Calculated properties

We ran DD-RSH-CAM on the point defect $\mathrm{Fe_{i}}$ in ferroelectric orthorhombic O$_2$Zr and found that its distance from the Fe atom to its nearest neighbour, O (charge -1) is 1.98 Å and its distance from the Fe atom to its nearest neighbour, O (charge -2) is 2.10 Å. We ran r2SCAN on Fe on Y's site in cubic Y2O3 (Ia-3) (on the 8a site with 6 O neighbours at a mean 2.28 Å) and found that its distance from the Fe atom to its nearest neighbour, O (charge +1) is 1.92 Å, its displacement of the Fe atom from the lattice site (charge +1) is 0.00 Å, its distance from the Fe atom to its nearest neighbour, O (charge 0) is 2.13 Å, its displacement of the Fe atom from the lattice site (charge 0) is 0.00 Å, its distance from the Fe atom to its nearest neighbour, O (charge -2) is 1.96 Å and its displacement of the Fe atom from the lattice site (charge -2) is 1.01 Å.